First-principles data

sinoite (disilicon dinitride oxide), hydrogen–oxygen defect pair (Hᵢ–O_N), charge -1, spin 1/2, about C1 symmetry, nucleus: N with 3 Si at 1.72 to 1.81 Å, 3.58 Å from the atom with the most spin; DFT-HSE06 (remark: this charge is never the stable one); net p spin on the atom (in its PAW sphere): 0.007 electrons